{"compound": "ruthenium", "space_group": "P6_3/mmc", "system": "close-packed ledges of alternating A and B character on the (0001) surface plane, stepped (01-16) face without reconstruction, monolayer steps, 7.0 Å terrace width, two alternating step edges averaged", "method": "GGA-PBEsol", "step relaxation energy per period (unrelaxed minus relaxed) [meV]": 103, "excess broken bonds over the flat terrace per repeat unit of the step edge (bond length ≤ 3.15 Å)": 2, "unit cell length along the step edge [angstrom]": 2.69, "step height h [angstrom]": 2.12}
{"compound": "zinc oxide", "system": "complex of a nitrogen atom occupying an oxygen lattice site and a native zinc interstitial, charge +2, spin 1/2, about C1 symmetry, nucleus: Zn with 3 O at 1.95 to 1.97 Å and 1 N at 2.09 Å, 2.09 Å from the atom with the most spin", "method": "PBEsol on HSE06 geometries", "remark": "the isotropic part lacks core polarization", "isotropic part of the zinc-67 hyperfine coupling [MHz]": -7.56, "⁶⁷Zn dipolar hyperfine coupling T (A∥ = a_iso + 2T) [MHz]": 5.71}
{"compound": "amorphous In-Ga-Zn oxide (In:Ga:Zn = 5:1:3)", "system": "In atom (bonded to 6 O; to 5 O without the defect; 2.71 Å from the defect) at an O vacancy holding two H (charge +2; as one H on metal and a hydroxyl; the missing O was bonded to 3 In and 1 Zn; nearest metals In at 2.0 Å, In at 2.5 Å, In at 2.6 Å, Zn at 2.6 Å and In at 3.6 Å)", "method": "r²SCAN", "remark": "not checked against measurements; a learned potential made the glass; without the cell's charged background, about 0.2 eV higher per unit of positive charge; with the core hole its sign may differ", "In 1s binding energy shift without final-state effects, relative to the In average in the defect-free film [eV]": -0.04, "In 1s binding energy shift in the initial-state approximation, relative to the same atom without the defect [eV]": 0.34}
{"compound": "non-crystalline In–Ga–Zn oxide with [In]:[Ga]:[Zn] = 4:1:1", "system": "In atom (neighbours O at 2.04, 2.07, 2.10, 2.12 and 2.23 Å; nearest metal In at 3.19 Å; 2.45 Å from the defect) at an O vacancy (charge +1; the missing O was bonded to 3 In and 1 Zn; nearest metals In at 2.0 Å, In at 2.3 Å, Zn at 2.4 Å, In at 2.4 Å and Zn at 3.2 Å)", "method": "LAK on r2SCAN geometries", "remark": "a learned potential made the glass; it may ionize in a larger cell; this form is never the stable one in HSE06", "integrated s spin density within the atom's PAW sphere [electrons]": 0.002, "p-orbital spin population in the atom's PAW sphere [electrons]": -0.002, "d contribution to the atomic spin moment inside the PAW sphere [electrons]": 0.000}
{"compound": "amorphous phase of InGaZnO4 (3 K/ps quench)", "system": "O atom (bonded to 1 In and 2 Ga; 3.60 Å from the defect) at an O vacancy (charge 0; the missing O was bonded to 2 Ga and 1 Zn; nearest metals Ga at 1.4 Å, Zn at 1.4 Å, Ga at 2.1 Å, Zn at 3.5 Å and Zn at 3.6 Å)", "method": "LAK on r2SCAN geometries", "remark": "such values missed their lab check; a learned potential made the glass", "C_Q(¹⁷O) [MHz]": 4.95}
{"compound": "tetragonal (P42/nmc) Hf0.5Zr0.5O2 with Cr on 18.8% of the cation sites and compensating vacancies on 4.69% of the O sites", "system": "stress-free, one quasi-random Hf13Zr13Cr6O61 cell", "method": "r2SCAN+rVV10", "remark": "not checked against measurements; the tetragonal cell is distorted, and is tetragonal only on average", "shortest axis of the pseudocubic unit cell [angstrom]": 5.041, "intermediate pseudo-cubic cell parameter [angstrom]": 5.046, "length of the longest pseudocubic cell edge [angstrom]": 5.167}
{"compound": "a-Ta2O5 slab with 4.7 surface OH per nm²", "system": "bis(tert-butylimido)bis(dimethylamido)molybdenum adsorbed, surface cell area 1.27 nm², p = 10 Pa", "method": "transition-state theory on ωB97M-V//r2SCAN+rVV10", "remark": "not checked against measurements; a lower, reacted state exists; crowded by its periodic images; one patch of a glass that a learned potential made; the slab has a lower form", "log₁₀ of the equilibrium fractional surface coverage of the undissociated molecule at 250 °C, reactions excluded": -0.1}
{"compound": "monoclinic hafnia", "system": "tungsten interstitial, charge +3, spin 1/2, about C1 symmetry, nucleus: W with 7 O at 2.03 to 2.28 Å and 1 Hf at 2.52 Å, part of the defect and with the most spin", "method": "HSE", "remark": "transition-metal guests' couplings missed their lab check; the orbital term is left out, and may be large; the isotropic part lacks core polarization; in a test radical the isotropic part was over 25% off the all-electron value", "dipolar hyperfine constant T(¹⁸³W) (A∥ = A_iso + 2T) [MHz]": 27.9}
{"compound": "Cu(111) (clean surface)", "system": "F atom (bonded to I, and to Cu of the surface; F-I 2.01 Å, F-surface Cu 2.27 Å; one of 2 alike) of intact adsorbed IF5, adsorbate coverage of 1.14 per nm²", "method": "r2SCAN on r2SCAN+rVV10 geometries", "remark": "partly dissociated, with a bond stretched by over 18%", "ground-state Bader charge of F [e]": -0.66, "final-state partial charge on F from Bader analysis, including the charge of the core hole [e]": -0.04, "screening electrons gained by the adsorbate with the core hole (Bader count, which overstates charge transfer)": 0.68}
{"compound": "bare Mo(110) slab", "system": "H2O adsorbed on a full inhibitor layer of 3-hexyne (bound by hexyne → C6H9* + ½ H2; 3.3 per nm²), surface cell area 1.54 nm², p = 10 Pa", "method": "transition-state theory on optB88-vdW//r2SCAN+rVV10", "remark": "r2SCAN+rVV10 missed its lab check on layers' densities and losses", "log₁₀ of the equilibrium fractional surface coverage of the undissociated molecule at 250 °C, reactions excluded": -8.7}
{"compound": "CoSi2", "space_group": "Fm-3m", "system": "off-center O on Si's site", "method": "PBEsol + defect scattering theory", "remark": "not checked against measurements", "Δρ0/c in the dilute limit [μΩ cm per at.%]": 18.6}
{"compound": "non-crystalline In–Ga–Zn oxide with [In]:[Ga]:[Zn] = 3:1:2", "system": "Ga atom (bonded to 4 O; 3.68 Å from the defect) at an O vacancy holding one H (charge -1; as H on metal; the missing O was bonded to 2 In and 1 Ga; nearest metals Ga at 1.8 Å, In at 2.2 Å, In at 2.4 Å, Ga at 3.4 Å and Zn at 3.5 Å)", "method": "r²SCAN", "remark": "not checked against measurements; a learned potential made the glass; it may ionize in a larger cell; metals trap two of the electrons, and in HSE06 such forms are almost never as stable as charge +1; without the cell's charged background, about 0.2 eV higher per unit of positive charge; with the core hole its sign may differ", "Ga 1s binding energy shift without final-state effects, relative to the Ga average in the defect-free film [eV]": -0.21, "Ga 1s binding energy shift in the initial-state approximation, relative to the same atom without the defect [eV]": -0.38}
{"compound": "4H-silicon carbide", "system": "complex of a magnesium atom occupying a silicon lattice site and a silicon vacancy, 4H polytype, charge +1, spin 3/2, on the quasi-cubic site of Si and the quasi-cubic site of Si, about C1 symmetry, nucleus: Si with 4 C at 1.85 to 1.90 Å, 1.85 Å from the atom with the most spin", "method": "HSE", "remark": "a state with opposed spins is lower; the ground state is unsure; the isotropic part lacks core polarization", "²⁹Si Fermi contact term [MHz]": 18.7, "anisotropic ²⁹Si hyperfine constant b (A∥ = a + 2b) [MHz]": 0.48}
{"compound": "silicon (100) surface in the 2×1 reconstruction with one fluorine atom bonded to each dimer atom", "system": "surface Si atom (bonded to F and 3 Si, and to N of the adsorbate; 1.3 Å below the adsorbate-free surface's top heavy atom) beside intact adsorbed HNMe2, adsorbate coverage of 0.85 per nm²", "method": "r2SCAN ΔSCF on r2SCAN+rVV10 geometries", "Si 2p3/2 binding energy (referenced to the vacuum level of the adsorbate-free surface, calibrated to one measured line) [eV]": 106.89, "XPS chemical shift of Si 2p3/2 from the substrate component [eV]": 1.35, "Si 2p3/2 initial-state shift vs. the substrate line [eV]": 0.97, "relaxation contribution to the Si 2p3/2 chemical shift with respect to the substrate peak [eV]": 0.38}
{"compound": "gaseous RhI2⁻", "system": "triplet, anion of: rhodium diiodide", "method": "ωB97X-D3(BJ)", "harm. freq. (mode 1/4, ascending) [cm-1]": 43, "harm. freq. (mode 2/4, ascending) [cm-1]": 44, "harm. freq. (mode 3/4, ascending) [cm-1]": 134, "harm. freq. (mode 4/4, ascending) [cm-1]": 235}
{"compound": "conversion of one adsorbed C2H6 to 2 adsorbed CH3 species on Ru/Si-terminated, (110)-oriented RuSi with the CsCl crystal structure", "method": "RPBE//rev-vdW-DF2", "remark": "the reactant is unbound in this method, so this means little", "barrier height from the adsorbed reactant to the transition state [eV]": 2.97}
{"compound": "Cl⁻ + Sn channel in DEA to gaseous SnCl", "method": "CCSD(T)//ωB97X-D3(BJ)", "remark": "not checked against measurements; an atom's spin-orbit lowering may be too small", "thermodynamic energy threshold E_thr at 0 K [eV]": 0.28}
{"compound": "non-crystalline In–Ga–Zn oxide with [In]:[Ga]:[Zn] = 1:1:2", "system": "O atom (bonded to 1 In and 3 Zn; 3.37 Å from the defect) at interstitial H (charge -1; as H on metal; nearest metals Zn at 1.7 Å, In at 1.9 Å, Ga at 2.9 Å, Zn at 3.4 Å and Zn at 3.5 Å)", "method": "LAK on r2SCAN geometries", "remark": "such values missed their lab check; a learned potential made the glass; usually not the lowest form at this charge", "C_Q(¹⁷O) [MHz]": -3.47}
{"compound": "HfZrO4", "space_group": "Pc", "system": "vacancy of O next to a vacancy of Zr, polar orthorhombic phase, Hf and Zr in alternate (001) planes, charge -3, spin 1/2, on the O site with 1 Hf and 2 Zr at a mean 2.11 Å, about C1 symmetry, nucleus: O with 1 Zr at 1.92 Å and 1 Hf at 2.00 Å, 4.85 Å from the atom with the most spin", "method": "HSE", "¹⁷O principal hyperfine coupling constant (smallest in magnitude) [MHz]": -7.93, "¹⁷O A-tensor eigenvalue of intermediate magnitude [MHz]": -8.08, "¹⁷O A-tensor eigenvalue of largest magnitude [MHz]": -12.1, "core spin-polarisation contribution to A_iso(¹⁷O) [MHz]": 0.89}
{"compound": "F⁻ + I channel in DEA to gaseous IF", "method": "B2GP-PLYP-D3(BJ)//ωB97X-D3(BJ)", "remark": "not checked against measurements", "thermodynamic energy threshold E_thr at 0 K [eV]": -0.76}
{"compound": "aqueous-phase Si–O bond scission in the SiO2 cluster model Si(OSiH3)F2-OSiH3 by HO2⁻ without O–O cleavage in the anion", "system": "3 additional explicit water molecules, 1 M etchant, associative mechanism", "method": "ωB97M-V/SMD//B3LYP-D4", "remark": "this method missed its lab check", "overall free-energy barrier ΔG‡ (25 °C, largest climb from the reactants or any earlier minimum, even an off-pathway one) [kJ/mol]": 70.8, "log10 of the per-bond transition state theory rate in s⁻¹ at 25 °C in 1 M etchant": 0.4}
{"compound": "bare TiN(100)", "system": "reaction [C2H3O2]* + WF6 → F* + [C2H3O2]WF5* at a full inhibitor layer of acetic acid (bound by AcOH → C2H3O2* + ½ H2; 5.6 per nm²), 1.78 nm² cell", "method": "r2SCAN+rVV10", "remark": "not checked against measurements; an unconfirmed saddle; its electronic state is in doubt; the adsorbed precursor is ionized, so this holds only at about one per cell", "activation barrier from the adsorbed state [eV]": 0.61}
{"compound": "B2 ruthenium aluminide", "space_group": "Pm-3m", "system": "r2SCAN lattice parameters and atomic positions", "method": "r2SCAN+SOC", "⟨vF⟩ [×10⁵ m/s]": 7.21}
{"compound": "BPSG (Si28B6P4O75 model, Si:B:P = 14:3:2)", "system": "reaction P-O + HF → P-F + H-O of one molecule with one P-O bond, single representative site, bond length 1.56 Å, bond angle 134° at the leaving O, nearest neighbors 4 O for the attacked P and 1 P and 1 Si for the leaving O", "method": "r2SCAN+rVV10", "remark": "the glass is a bond-switching model", "zero-point energy correction to the pre-reaction complex energy (relative to the free gas and the empty glass) [eV]": 0.07, "ΔZPE of reaction (vs. free molecule + bare glass) [eV]": 0.11}
{"compound": "beta-silicon nitride", "system": "complex of a nitrogen vacancy and a hydrogen interstitial, charge +1, spin 1/2, on the N site with 3 Si at a mean 1.73 Å, about Cs symmetry, nucleus: N with 3 Si at 1.69 to 1.74 Å, 3.16 Å from the atom with the most spin", "method": "HSE", "remark": "this charge is never the stable one", "p-orbital spin population in the atom's PAW sphere [electrons]": 0.050}
{"compound": "reaction Al(CH3CH(CH2)CH3)3Cl* + Ni(tmeda)Cl* → Ni(CH3CH(CH2)CH3)(tmeda)Cl* + Al(CH3CH(CH2)CH3)2Cl* on Al/Ni-terminated NiAl(110)", "system": "tmeda: tetramethylethylenediamine", "method": "rev-vdW-DF2", "remark": "this method puts whole depositions too far uphill", "reaction energy for separately adsorbed reactants and products [eV]": 0.29}
{"compound": "amorphous indium-zinc oxide (5:1 In:Zn)", "system": "O atom (bonded to 3 In and 1 Zn; 3.29 Å from the defect) at an O vacancy holding two H (charge +2; as one H on metal and a hydroxyl; the missing O was bonded to 3 In; nearest metals In at 2.1 Å, In at 2.1 Å, In at 2.3 Å, In at 3.4 Å and In at 3.6 Å)", "method": "r²SCAN", "remark": "not checked against measurements; a learned potential made the glass; includes a lasting rearrangement of the glass; without the cell's charged background, about 0.2 eV higher per unit of positive charge; with the core hole its sign may differ", "O 1s binding energy shift without final-state effects, relative to the O average in the defect-free film [eV]": 0.25, "O 1s binding energy shift in the initial-state approximation, relative to the same atom without the defect [eV]": 0.26}
{"compound": "pair of neutral H and Sn atoms in vacuum", "system": "lowest-energy state found, separate α and β spatial orbitals", "method": "scalar-relativistic r2SCAN", "difference between the numbers of majority- and minority-spin electrons at 0.6 Å": 3, "difference between the numbers of majority- and minority-spin electrons at 0.7 Å": 3, "difference between the numbers of majority- and minority-spin electrons at 0.8 Å": 3, "difference between the numbers of majority- and minority-spin electrons at 0.9 Å": 1, "difference between the numbers of majority- and minority-spin electrons at 1 Å": 1, "difference between the numbers of majority- and minority-spin electrons at 1.1 Å": 1}
{"compound": "SiOCH, modeled as methylated amorphous SiO2 with 2.8 Si-CH3 and 1.4 OH per nm²", "system": "reaction O-H* + Ru(PhEt)(Et-chd) → O-Ru(Et-chd)(PhEt·H)* (Ru(PhEt)(Et-chd) = (1-ethyl-1,4-cyclohexadiene)(ethylbenzene)ruthenium), surface cell area 1.45 nm²", "method": "rev-vdW-DF2//r2SCAN+rVV10", "remark": "not checked against measurements; one patch of a glass that a learned potential made; the slab may have a lower form", "adsorbed-product state energy with respect to the isolated reactants [eV]": -0.24}
{"compound": "amorphous gallium-zinc oxide (1:1 Ga:Zn)", "system": "H atom (of a hydroxyl; nearest O at 1.008 and 1.51 Å; its O has Ga at 1.90 Å (which has 3 O), Zn at 1.96 Å (4 O)) at interstitial H (charge -1; as a hydroxyl; nearest metals Ga at 2.2 Å, Ga at 2.4 Å, Zn at 2.4 Å, Zn at 2.6 Å and Zn at 2.7 Å)", "method": "LAK on r2SCAN geometries", "remark": "such values missed their lab check, which had only other elements; a learned potential made the glass; metals trap two of the electrons, and in HSE06 such forms are almost never as stable as charge +1; includes a lasting rearrangement of the glass", "electric quadrupole coupling constant C_Q of the ²H nucleus [MHz]": 0.172, "EFG asymmetry parameter η": 0.08}
{"compound": "dissociative electron capture by gaseous CF2CFCF2 to give CF2CFCF + F⁻", "system": "parent molecule: pentafluoroallyl radical", "method": "PBE0-D3(BJ)//ωB97X-D3(BJ)", "remark": "not checked against measurements", "thermodynamic energy threshold E_thr at 0 K [eV]": 1.36}
{"compound": "free-standing monolayer WSSe (Janus 2H)", "method": "HSE", "remark": "such values missed their lab check", "valence-band-maximum energy with respect to the vacuum level [eV]": -5.82}